First-principles data

Al2O2Te in Cmmm by DFT-r2SCAN → density 2.85 g/cm3, energy above the convex hull of competing phases 526 meV atom⁻¹, cohesion energy 4.89 eV atom⁻¹
Hf2TlTe4 in R3m by r2SCAN+rVV10 → E_exf 20.2 meV/Å^2
sulfur-doped CuI containing 20 mol% CuBr, with a dopant concentration of 10^16.5 cm⁻³, grown at 350 °C and anion share 0.81 by HSE (33% exact exchange) with PBEsol spin-orbit shift → acceptor energy level 0.400 eV
vacant triply coordinated oxygen site next to a single Mg atom in HfO2 with Δμ(O) set to −2 eV by DFT-HSE06 → correlation energy (U) 0.684 eV, binding energy (BE) 1.83 eV
(001) CuAc surface in Pnma by DFT-r2SCAN → workfunction 2.78 eV
(101) chalcopyrite AlAgSe2 surface by HSE06, with the vacuum from r2SCAN+rVV10 → HSE06-calculated ionization energy (IE) 6.29 eV, E_vac − E_CBM (HSE06, most stable face) 3.95 eV
Rb2CdCl4 in I4/mmm by DD-r2SCANH with spin-orbit coupling → DD-r2SCANH minimum direct gap minus fundamental gap 0.47 eV
ZrTaTe4 in C2/m by r2SCAN+rVV10 → V/N 28.9 A^3/atom
GeSiS3 in P2_1/c, sulfur-site phosphorus (P(S)) by r2SCAN+rVV10, against HSE06's band edges → E_A − E_V 0.99 eV, ionisation energy of the defect's deepest level with respect to the closer band edge 0.99 eV
(01-11) In3Pd2 surface in P-3m1 by learned potential, on a structure that it relaxed and DFT didn't → ΔE_ads of C* (MLFF energy, MLFF-optimised geometry) 4.62 eV, adsorption energy E_ads of CH3 (structure optimized and energy computed with a machine-learning interatomic potential) 0.78 eV, carbon adsorption energy minus CH3 adsorption energy, relaxed and evaluated with a machine-learning interatomic potential 3.84 eV
NiLaSi in P4/nmm by DFT-r2SCAN → density 6.19 g/cm3, cohesion energy 5.14 eV atom⁻¹, N(E_F) 0.662 per eV per atom
Mg center in Al16Ga20N36 by HSE06 multiphonon capture (equal parabolas, linear coupling) plus radiative capture → log₁₀ of the hole capture coefficient C_p -4.40 cm³/s
GaAcSi in P2_13 by DFT-r2SCAN → ΔE_f -0.58 eV atom⁻¹
Be4P6N12S in P1 by DFT-r2SCAN → shear modulus 90 GPa, modulus of elasticity in tension 218 GPa
Ge with 50% Si, doped with 10^17.9 cm⁻³ Ga, grown at 750 °C by r2SCAN → log₁₀(p/cm⁻³) 17.81, μ − μ_sat -0.883 eV
PaLaF8 in P422 by DFT-r2SCAN → computed electronic band gap 4.87 eV
TaNa3Br2F6 in P-1 by r2SCAN+rVV10 → density 3.80 g/cm3, energy above the convex hull of competing phases 24 meV atom⁻¹, cohesion energy 4.57 eV atom⁻¹
(001) Sn2Zr2CsTe2 surface in I4/mmm, alternate slab termination by DFT-r2SCAN → γ_surf 0.53 J/m²
V2Ca2O7 in C2/m by DFT-r2SCAN → magnetic moment 0.00 μ_B/atom
IrCs3F6 in P-1 by DFT-r2SCAN → V/N 21.0 A^3/atom
TcBa2LiO6 in Fm-3m by DFT-HSE06 → computed smallest direct gap 2.34 eV
AlScCO in R-3m by r2SCANh → computed electronic band gap 1.17 eV
(101) IrSr2 surface in I4/mcm by DFT-PBE (remark: perhaps lowered by a distortion) → γ_surf 0.41 J/m²
CdCsPO4 in P6_3, gap: HSE06, wavelength: 589, thickness: 500 by r2SCAN+rVV10 with independent particles and HSE06's gap, at 589 nm → sub-direct-gap refractive index n(589 nm) 1.65, Δn at 589 nm (for hν < direct E_g) 0.031